Relaxed structures from a DFT study of an O vacancy near the interface of amorphous SiO2 on β-Ga2O3(-201)

They can include metastable forms and reference structures, such as a clean host or a free molecule. Learned potentials proposed many of the starting structures, and made any amorphous part.

A periodic cell (Ga60O155Si33), relaxed in HSE06:
248
Lattice="10.5862 0 0 0.3246 10.5813 0 0 0 27.0751" pbc="T T T"
Ga 4.107 6.828 0.218
Ga 7.994 0.591 0.382
Ga 10.25 2.881 0.657
Ga 1.743 4.758 0.666
O 9.782 1.095 0.849
O 3.5 5.167 0.77
O 5.813 7.171 0.865
O 8.043 9.393 0.899
O 1.431 3.006 1.055
O 8.955 6.528 1.061
O 2.138 0.282 1.162
Ga 6.369 8.828 1.311
O 10.762 8.871 1.265
O 6.944 1.64 1.418
O 3.052 7.983 1.35
O 4.127 2.38 1.469
O 6.287 4.472 1.456
O 5.149 10.114 1.526
O 9.065 3.851 1.592
O 0.829 5.965 1.687
Ga 4.546 4.096 2.188
Ga 0.135 0.058 2.281
Ga 5.319 1.215 2.343
Ga 7.432 3.237 2.316
Ga 6.568 6.103 2.314
Ga 9.023 8.446 2.276
Ga 2.478 2.089 2.366
Ga 1.506 7.535 2.395
Ga 3.528 9.606 2.391
Ga 9.683 5.458 2.548
O 7.177 7.991 2.96
O 0.787 1.522 3.269
O 2.956 3.694 3.345
O 1.706 9.307 3.31
O 9.515 10.039 3.263
O 3.478 0.75 3.447
O 7.933 5.304 3.448
O 5.055 5.686 3.356
O 10.011 7.27 3.419
O 5.779 2.873 3.459
O 6.365 0.093 3.641
O 8.536 2.26 3.658
O 10.716 4.366 3.73
O 4.526 8.537 3.664
O 2.313 6.535 3.78
Ga 8.03 0.594 4.177
Ga 10.231 2.669 4.195
Ga 1.839 4.817 4.225
Ga 4.036 6.872 4.256
Ga 6.179 9.043 4.253
Ga 1.544 9.408 5.215
Ga 3.411 0.927 5.294
Ga 5.597 3.066 5.269
Ga 7.771 5.213 5.294
Ga 9.932 7.31 5.286
O 1.027 7.761 5.841
O 3.217 9.829 5.832
O 5.093 1.393 5.868
O 7.285 3.54 5.863
O 9.461 5.637 5.884
O 0.058 0.025 6.006
O 6.583 6.402 6.028
O 8.727 8.499 6.001
O 7.893 0.703 6.052
O 2.262 2.131 6.081
O 10.101 2.797 6.067
O 4.442 4.242 6.083
O 1.685 4.905 6.09
O 3.851 7.016 6.099
O 6.015 9.149 6.076
Ga 9.39 10.03 7.033
Ga 6.091 0.354 7.126
Ga 0.699 1.55 7.078
Ga 8.3 2.45 7.075
Ga 2.896 3.661 7.116
Ga 10.508 4.536 7.101
Ga 5.052 5.782 7.099
Ga 2.082 6.659 7.077
Ga 7.197 7.915 7.101
Ga 4.231 8.794 7.114
O 9.495 1.216 8.085
O 3.272 5.409 8.118
O 0.531 6.08 8.111
O 5.441 7.543 8.092
O 2.676 8.198 8.093
O 7.606 9.673 8.079
O 4.845 10.353 8.106
O 6.768 1.875 8.164
O 1.102 3.313 8.154
O 8.947 3.946 8.16
O 10.408 8.947 8.249
O 1.698 0.482 8.32
O 6.098 4.716 8.324
O 8.248 6.81 8.294
O 3.921 2.61 8.381
Ga 9.938 7.273 8.828
Ga 7.776 5.144 8.91
Ga 1.51 9.386 8.854
Ga 3.373 0.942 8.969
Ga 5.598 3.062 8.973
Ga 9.348 1.336 9.929
Ga 7.425 9.815 9.948
Ga 0.954 3.424 10.031
Ga 3.131 5.519 9.974
Ga 5.27 7.661 9.957
O 6.991 8.087 10.401
O 9.147 10.247 10.401
O 4.821 5.961 10.476
O 0.41 1.773 10.575
O 2.631 3.876 10.614
O 9.826 7.303 10.683
O 4.188 8.907 10.686
O 1.315 9.411 10.688
O 5.979 0.359 10.825
O 3.143 1.139 10.783
O 5.628 3.24 10.83
O 7.669 5.199 10.786
O 2.037 6.763 10.773
O 10.367 4.575 10.935
O 8.316 2.291 11.268
Ga 7.97 7.036 11.611
Ga 10.219 9.169 11.602
Ga 0.5 6.184 11.691
Ga 2.7 8.364 11.745
Ga 5.732 4.92 11.824
Ga 1.485 0.697 11.898
Ga 6.416 1.838 11.978
Ga 3.533 2.797 12.019
Ga 8.776 4.142 11.985
Ga 4.661 10.447 11.952
O 8.64 8.65 12.453
O 10.374 0.171 12.629
O 6.36 6.479 12.634
O 2.935 10.002 12.679
O 4.752 1.584 12.776
O 4.186 4.416 12.846
O 0.691 7.867 12.836
Ga 9.12 1.413 12.92
O 1.918 2.306 12.924
O 8.959 5.952 12.95
O 1.418 5.161 13.021
O 3.65 7.284 13.024
O 6.95 3.698 13.198
O 5.69 9.372 13.185
O 7.48 0.746 13.341
O 9.684 3.105 13.344
Ga 7.467 9.516 13.523
Ga 3.09 5.685 13.6
Ga 0.839 3.542 13.737
Ga 5.382 7.639 13.743
Si 8.401 6.584 14.418
Si 0.546 7.899 14.468
O 7.374 7.859 14.521
Si 6.964 3.888 14.853
O 9.761 7.243 15.038
O 0.849 9.398 14.958
O 1.645 6.868 15.063
O 7.786 5.27 15.17
O 0.757 4.191 15.447
O 4.825 7.254 15.437
O 7.638 2.571 15.537
O 9.263 0.438 15.642
O 5.494 4.013 15.571
O 3.139 5.183 15.69
Si 1.497 5.506 15.955
Si 0.487 10.47 16.107
O 1.155 1.168 16.323
Si 8.096 1.298 16.411
O 3.237 2.84 16.503
Si 4.176 4.149 16.483
Si 4.853 8.046 16.797
O 6.85 0.378 16.9
O 3.901 9.384 16.858
O 6.38 8.507 17.153
Si 2.117 2.027 17.339
O 0.917 5.944 17.369
O 0.505 9.582 17.443
O 8.883 1.753 17.736
O 4.46 4.644 18.011
Si 6.74 9.821 18.005
O 4.267 7.193 18.068
O 3.019 1.064 18.238
O 8.09 4.17 18.213
Si 3.802 10.121 18.307
O 1.295 2.953 18.389
O 9.125 6.457 18.712
Si 10.742 6.293 18.752
O 5.357 10.15 18.838
Si 8.438 2.756 18.899
Si 4.865 5.965 18.918
O 6.47 6.152 18.879
Si 0.984 9.223 18.94
O 7.983 9.559 19.014
Si 7.898 5.488 19.133
O 2.57 9.457 19.152
O 0.746 7.674 19.284
O 7.065 2.234 19.595
O 0.515 5.089 19.742
Si 0.613 3.482 19.77
O 10.535 10.098 19.842
O 9.712 2.85 19.887
Si 8.984 9.814 20.263
O 4.351 5.998 20.465
O 7.931 4.982 20.667
O 8.106 0.473 21.11
Si 6.945 1.574 21.079
O 1.399 3.17 21.124
O 5.498 0.898 21.324
O 9.037 8.577 21.307
O 3.296 10.333 21.674
Si 7.346 4.353 22.043
O 3.556 2.35 22.146
O 7.352 2.737 22.116
Si 4.466 5.678 22.108
Si 4.113 0.856 22.157
O 5.788 4.734 22.197
Si 2.372 3.404 22.387
O 0.834 8.835 22.44
O 3.085 4.858 22.454
Si 9.791 8.687 22.743
Si 2.103 9.827 22.723
O 1.147 0.64 23.198
O 8.342 4.909 23.177
O 9.297 10.04 23.505
O 9.31 7.375 23.564
O 4.438 0.519 23.704
O 1.534 3.104 23.77
O 2.945 9.166 23.923
Si 8.277 6.228 24.109
O 6.723 6.6 24.156
Si 5.159 7.024 24.156
O 5.421 8.645 24.191
Si 0.999 1.7 24.389
Si 4.343 9.774 24.508
O 10.027 1.579 24.828
Si 9.038 0.255 24.91
O 4.276 6.687 25.467
O 8.675 5.84 25.608
O 7.721 0.762 25.66
O 1.849 1.305 25.721
O 9.905 9.672 25.917
O 4.131 10.178 26.067
O 10.798 7.202 26.312
O 1.785 9.308 26.301
Si 2.337 0.04 26.621
O 10.668 4.622 26.71
Si 0.352 8.75 26.691
Si 9.756 6.027 26.769

A periodic cell (Ga120O311Si66, charge +2), relaxed in HSE06:
497
Lattice="10.9108 10.5813 0 -10.2616 10.5813 0 0 0 27.0751" pbc="T T T"
Ga -6.427 6.921 0.26
O 5.831 7.393 0.313
Ga 3.861 6.884 0.371
Ga -2.263 11.24 0.372
Ga 8.316 11.218 0.396
Ga -0.355 2.921 0.669
Ga 1.705 4.783 0.722
Ga 0.044 13.537 0.675
Ga 2.139 15.407 0.707
O -0.814 1.137 0.841
O 3.469 5.179 0.846
O 3.884 15.826 0.777
O -4.723 7.223 0.915
O 8.05 9.427 0.87
O -2.526 9.47 0.911
O -0.5 11.779 0.879
O 1.406 3.039 1.087
O -1.62 6.595 1.07
O -1.237 17.21 1.052
Ga 6.356 8.917 1.241
O -8.123 10.957 1.171
O 1.758 13.717 1.23
O 0.535 19.537 1.221
O -7.509 8.068 1.344
Ga -4.187 8.89 1.344
O 0.177 8.959 1.285
O 2.333 11.002 1.262
O 2.958 8.055 1.439
O 7.234 12.246 1.405
O -3.321 12.317 1.383
O -4.283 4.505 1.479
O 5.074 10.136 1.491
O -5.427 10.171 1.496
O -6.13 13.021 1.474
O 4.423 13.014 1.501
O -3.944 15.198 1.488
O -1.542 3.895 1.583
O -1.176 14.535 1.566
O 0.808 6.028 1.691
O 1.171 16.648 1.652
Ga -5.707 14.714 2.23
Ga 4.9 14.718 2.226
Ga -1.193 19.019 2.171
Ga -3.987 6.142 2.332
Ga -1.555 8.53 2.295
Ga -10.135 10.673 2.291
Ga 0.463 10.739 2.314
Ga 5.614 11.825 2.333
Ga -4.927 11.851 2.322
Ga 7.751 13.825 2.315
Ga -2.792 13.877 2.302
Ga -7.032 9.669 2.399
Ga 3.471 9.681 2.443
Ga -7.784 12.704 2.386
Ga 1.888 18.175 2.398
Ga -0.911 5.494 2.543
Ga 1.38 7.598 2.511
Ga 2.801 12.747 2.473
Ga -3.623 16.669 2.543
Ga -0.531 16.09 2.568
O 7.052 7.943 2.808
O -3.368 8.066 2.986
O 9.497 10.032 3.219
O 0.782 1.544 3.279
O 4.997 5.78 3.324
O -8.872 9.341 3.305
O -1.063 10.113 3.279
O 2.959 3.718 3.368
O -5.495 5.726 3.378
O -0.524 7.348 3.424
O 1.691 9.366 3.363
O -6.771 11.368 3.445
O 1.119 12.16 3.36
O -4.468 13.543 3.447
O 3.342 14.327 3.427
O -0.284 17.882 3.417
O -2.623 5.38 3.461
O 3.817 11.363 3.476
O 6.116 13.461 3.463
O -2.265 15.881 3.54
O -2.051 2.251 3.626
O 6.704 10.636 3.566
O -3.886 10.744 3.619
O -1.712 12.908 3.644
O 0.123 4.38 3.708
O -6.026 8.582 3.651
O 4.488 8.568 3.654
O 0.494 15.006 3.737
O 2.276 6.545 3.795
O 2.678 17.15 3.762
Ga -0.37 2.687 4.195
Ga 1.823 4.822 4.246
Ga 6.132 9.062 4.24
Ga -2.224 11.244 4.186
Ga 8.352 11.165 4.161
Ga -0.027 13.321 4.231
Ga -6.514 6.921 4.268
Ga 3.975 6.926 4.285
Ga -4.383 9.11 4.261
Ga 2.198 15.448 4.267
Ga -9.035 9.422 5.221
Ga -2.805 5.244 5.306
Ga -0.642 7.337 5.307
Ga 1.54 9.447 5.264
Ga -6.845 11.525 5.3
Ga 3.746 11.529 5.336
Ga -4.659 13.666 5.274
Ga 5.931 13.668 5.276
Ga -0.326 17.915 5.289
Ga -2.448 15.786 5.394
O -3.283 3.557 5.84
O -7.357 9.839 5.819
O 3.229 9.844 5.846
O 1.364 18.348 5.825
O -1.105 5.656 5.873
O 1.04 7.783 5.857
O -5.156 11.989 5.851
O 5.444 11.979 5.852
O -2.969 14.111 5.879
O -0.761 16.241 5.914
O -4 6.423 6.03
O 6.584 6.411 6.011
O -1.855 8.52 5.999
O 8.72 8.514 5.983
O -10.207 10.616 5.99
O 0.38 10.636 6.035
O 8.215 11.288 6.028
O -0.491 2.807 6.058
O 1.678 4.914 6.098
O -6.726 7.037 6.102
O 3.845 7.037 6.113
O -4.559 9.179 6.077
O 6.014 9.153 6.057
O -2.36 11.306 6.053
O -8.002 12.725 6.068
O 2.593 12.733 6.099
O -0.158 13.409 6.09
O -5.823 14.844 6.065
O 4.778 14.835 6.093
O 2.024 15.509 6.116
Ga -1.196 10.044 7.046
Ga 9.391 10.041 7.024
Ga 0.698 1.558 7.07
Ga -2.282 2.464 7.064
Ga 2.892 3.67 7.11
Ga -0.078 4.547 7.108
Ga -5.526 5.797 7.106
Ga 5.048 5.793 7.099
Ga 2.077 6.672 7.099
Ga -3.384 7.931 7.105
Ga 7.196 7.929 7.095
Ga -6.353 8.807 7.119
Ga 4.231 8.809 7.135
Ga -4.168 10.945 7.129
Ga 6.426 10.948 7.128
Ga 1.031 12.151 7.102
Ga -1.954 13.034 7.102
Ga 3.235 14.257 7.133
Ga 0.263 15.131 7.141
Ga 2.412 17.255 7.093
O -1.095 1.212 8.07
O 1.095 3.307 8.143
O -1.636 3.956 8.144
O 3.271 5.412 8.109
O 0.534 6.086 8.119
O -5.139 7.557 8.091
O 5.447 7.554 8.083
O -7.909 8.213 8.091
O 2.681 8.206 8.109
O -2.971 9.681 8.081
O 7.605 9.677 8.071
O -5.742 10.366 8.095
O 4.855 10.366 8.101
O -0.76 11.803 8.097
O 7.102 12.468 8.147
O 3.609 16 8.124
O 0.871 16.676 8.133
O -0.169 8.95 8.246
O -3.492 12.456 8.159
O 1.432 13.897 8.171
O -1.315 14.544 8.159
O 0.148 19.529 8.232
O -4.478 4.721 8.315
O -2.329 6.815 8.283
O -8.566 11.063 8.306
O 2.035 11.065 8.326
O -4.16 15.3 8.298
O -2.013 17.397 8.274
O -6.342 13.192 8.356
O 4.256 13.189 8.38
Ga -0.646 7.282 8.834
Ga -0.328 17.863 8.829
Ga -2.803 5.151 8.906
Ga -9.081 9.391 8.857
Ga 1.513 9.393 8.871
Ga -4.666 13.645 8.947
Ga -2.49 15.736 8.906
Ga -6.894 11.53 8.96
Ga 3.707 11.527 8.985
Ga 5.932 13.65 8.967
Ga -1.236 1.306 9.916
Ga 7.429 9.796 9.949
Ga -0.892 11.884 9.94
Ga 0.943 3.401 10.023
Ga 3.121 5.505 9.966
Ga -5.306 7.65 9.957
Ga 5.269 7.663 9.951
Ga -3.145 9.794 9.956
Ga 3.46 16.087 9.981
Ga 1.286 13.983 10.053
O 4.818 5.957 10.434
O -3.584 8.066 10.397
O 6.994 8.067 10.395
O -1.419 10.212 10.401
O 9.154 10.216 10.395
O -5.759 5.95 10.468
O 0.412 1.744 10.563
O 2.624 3.854 10.582
O 0.756 12.324 10.583
O 2.963 14.441 10.615
O -0.759 7.285 10.683
O -6.39 8.891 10.688
O 4.187 8.901 10.685
O 1.321 9.39 10.7
O -0.443 17.863 10.679
O 1.64 19.967 10.69
O -2.919 5.183 10.776
O 2.038 6.741 10.78
O -4.274 10.917 10.819
O 6.303 10.917 10.822
O -7.118 11.705 10.772
O 3.478 11.707 10.795
O -4.628 13.801 10.795
O 5.954 13.803 10.82
O -2.602 15.764 10.77
O 2.364 17.325 10.779
O -0.23 4.55 10.92
O 0.099 15.133 10.932
O -1.926 12.832 11.244
O 8.641 12.84 11.243
Ga -2.612 7.015 11.613
Ga -0.357 9.143 11.618
Ga -2.293 17.592 11.607
Ga -0.043 19.719 11.609
Ga 0.489 6.158 11.682
Ga -7.877 8.343 11.741
Ga 2.704 8.348 11.747
Ga 0.823 16.736 11.686
Ga -4.53 15.492 11.751
Ga 6.059 15.483 11.805
Ga -8.775 11.254 11.896
Ga 1.818 11.26 11.918
Ga -1.816 4.112 11.969
Ga -5.913 10.425 11.953
Ga 4.667 10.425 11.965
Ga -3.834 12.402 11.955
Ga 6.742 12.4 11.969
Ga -6.727 13.347 11.98
Ga 3.866 13.355 12.021
Ga -1.491 14.683 11.973
O -1.939 8.621 12.458
O 8.638 8.615 12.461
O 6.355 6.439 12.623
O -4.221 6.452 12.63
O 0.123 10.723 12.644
O 10.703 10.722 12.625
O -7.644 9.981 12.674
O 2.942 9.98 12.689
O 4.187 4.4 12.759
O 0.691 7.83 12.84
O -5.501 12.15 12.755
O 5.087 12.144 12.781
O 4.517 14.978 12.831
O 0.987 18.39 12.833
O 1.922 2.287 12.908
O -1.623 5.918 12.938
Ga -1.139 11.963 12.911
Ga 9.439 11.959 12.885
O 2.254 12.867 12.933
O -1.326 16.485 12.94
O 1.401 5.129 13.008
O -6.941 7.26 13.027
O 3.653 7.265 13.02
O 1.735 15.711 13.025
O -3.228 14.186 13.101
O -4.884 9.346 13.187
O 5.684 9.334 13.2
O 7.293 14.231 13.158
O -0.913 3.066 13.327
O -2.776 11.296 13.337
O 7.806 11.289 13.322
O -0.568 13.649 13.34
Ga 3.087 5.649 13.531
Ga -3.106 9.483 13.533
Ga 7.462 9.48 13.524
Ga 3.409 16.236 13.586
Ga 0.825 3.507 13.717
Ga -5.202 7.613 13.728
Ga 1.164 14.091 13.748
Ga 5.383 7.593 13.754
Si -2.178 6.529 14.415
Si -1.904 17.093 14.406
O -3.193 7.813 14.527
Si 0.55 7.84 14.471
O 7.355 7.806 14.526
Si 0.822 18.399 14.461
Si -3.279 14.351 14.746
Si -3.618 3.825 14.811
O 1.1 19.907 14.933
O -0.808 7.162 15.046
O 0.84 9.335 14.975
O -0.534 17.719 15.043
O -2.787 5.197 15.147
O 1.668 6.826 15.065
O -2.555 15.77 15.128
O 1.946 17.414 15.081
O -4.841 14.332 15.207
O 0.699 4.154 15.433
O 4.833 7.127 15.435
O -5.739 7.25 15.427
O 3.12 5.045 15.543
O -2.6 13.101 15.548
O 7.897 13.055 15.507
O 5.81 14.559 15.48
O 1.072 14.734 15.464
O -1.033 10.921 15.657
O 9.484 10.872 15.664
O 3.454 15.728 15.657
Si 1.495 5.445 15.913
Si 1.812 16.05 15.965
Si 0.479 10.425 16.1
Si -6.125 14.457 16.141
Si 0.713 20.922 16.114
O 1.448 11.731 16.23
O -7.162 13.231 16.235
O 1.031 1.046 16.352
Si -2.152 11.829 16.432
Si 8.316 11.766 16.38
O 3.583 13.352 16.411
Si 4.503 14.672 16.397
Si 4.813 7.821 16.848
Si -5.724 8.039 16.785
O -6.677 9.375 16.86
O 7.081 10.82 16.866
O 3.817 9.109 16.984
O -3.407 10.963 16.992
O -4.209 8.505 17.195
Si -8.205 12.517 17.247
Si 2.456 12.542 17.236
O 6.312 8.331 17.26
O 0.981 5.884 17.362
O 1.251 16.481 17.396
O 0.789 19.996 17.428
O 0.561 9.599 17.474
O -5.605 14.819 17.621
O -1.302 12.274 17.727
O 9.079 12.256 17.706
O 4.819 15.157 17.917
O 4.241 6.791 18.014
O -6.336 7.148 18.014
Si 6.683 9.705 18.011
O -2.535 4.17 18.147
Si -3.858 9.807 18.07
O 3.332 11.52 18.089
O -7.235 11.651 18.182
O 1.294 2.914 18.314
Si 3.767 10.012 18.334
Si -6.794 10.119 18.299
O 1.687 13.484 18.318
O -1.921 14.718 18.269
Si 4.928 5.472 18.61
Si 0.183 6.259 18.719
O -1.437 6.412 18.674
Si -2.236 2.742 18.816
O -3.788 16.456 18.787
Si 5.186 16.48 18.813
Si 0.528 16.817 18.803
O -1.097 17.036 18.822
O -4.126 6.135 18.857
O -5.257 10.144 18.882
O 5.319 10.07 18.856
Si -1.652 13.276 18.911
Si 1.3 19.737 18.936
Si 0.979 9.214 18.981
O 7.95 9.491 19.006
Si -2.691 5.476 19.096
O -8.037 9.478 19.148
O -2.642 9.539 19.12
Si -2.296 16.009 19.159
O 0.74 7.649 19.271
O 2.556 9.447 19.274
O 1.135 18.192 19.352
O -3.048 12.849 19.628
O 7.309 12.873 19.559
Si 0.545 3.427 19.656
O 0.537 5.036 19.715
Si 1.07 13.973 19.737
O -0.937 2.823 19.774
O 0.894 15.58 19.762
O 0.254 20.644 19.797
O -0.07 10.1 19.861
O -0.402 13.306 19.926
O 4.287 4.924 20.023
Si 8.961 9.815 20.227
Si -1.598 9.796 20.336
O 4.592 16.441 20.32
O -2.642 4.99 20.642
O -2.389 15.6 20.728
O 8.406 11.092 21.021
Si 7.246 12.198 21.035
O 1.947 13.593 21.02
O 1.241 3.024 21.075
Si -3.229 12.228 21.107
O -2.19 11.024 21.212
O 5.789 11.55 21.267
O -4.774 11.731 21.256
O -1.223 19.208 21.332
O -1.416 8.554 21.357
Si 4.234 4.489 21.548
O -7.373 10.717 21.617
O 3.349 10.317 21.845
O -6.627 13.37 21.937
Si 4.727 16.186 21.929
Si -3.268 4.387 22.017
Si -6.15 11.706 22.063
O 7.677 13.349 22.082
Si -3.002 15.024 22.098
O 6.084 15.344 22.149
O 2.833 4.953 22.232
O -2.898 13.408 22.17
O -4.629 15.306 22.245
Si 2.072 3.509 22.331
Si 4.537 11.386 22.269
Si 2.72 13.905 22.403
O 3.402 15.368 22.401
O 3.911 12.842 22.498
O 1.167 19.583 22.464
O 0.974 8.823 22.658
Si -8.497 10.037 22.7
Si -0.681 8.647 22.806
Si -0.473 19.389 22.757
O -6.05 6.927 22.859
Si 2.285 9.757 22.986
O -2.347 4.967 23.201
O -9.18 11.39 23.218
O -2.245 15.769 23.277
O -1.318 9.952 23.529
O 9.255 10.166 23.477
O -1.138 7.306 23.577
O 1.687 11.107 23.613
O -5.889 11.466 23.629
O -0.963 18.099 23.627
O 5.157 10.911 23.683
O 1.702 13.699 23.678
O 1.44 3.218 23.771
O -7.546 9.435 23.84
Si -2.293 6.291 24.128
O 3.298 9.119 24.091
O -3.782 6.875 24.18
Si -5.309 7.386 24.256
O -5.064 9.013 24.275
Si -1.996 17.014 24.271
Si 0.884 1.815 24.438
Si 1.161 12.369 24.432
Si -6.203 10.105 24.482
O -0.44 12.213 24.557
O 6.798 6.997 24.68
O -0.669 1.702 24.836
Si 4.47 10.01 24.816
Si -1.301 10.846 24.868
Si 9.313 10.907 24.909
O -6.191 6.993 25.533
O 5.607 9.085 25.471
O -1.898 5.89 25.626
O 4.208 6.803 25.642
O -2.609 11.331 25.649
O -1.424 16.423 25.629
Si 5.654 7.488 25.681
O 7.999 11.355 25.683
O -8.529 12.058 25.767
O 9.96 9.743 25.855
O -0.647 9.807 25.945
O -6.459 10.53 26.019
O 3.89 10.923 26.017
O 1.67 12.22 25.988
O 0.227 7.313 26.325
O -8.739 9.441 26.263
O 1.8 9.499 26.342
O 0.632 17.872 26.293
Si -7.939 10.795 26.629
O 0.097 4.695 26.714
Si 0.375 8.863 26.716
Si 2.438 10.953 26.695
O 0.521 15.259 26.723
Si 0.746 19.43 26.653
Si -0.808 6.113 26.779
Si -0.364 16.679 26.805
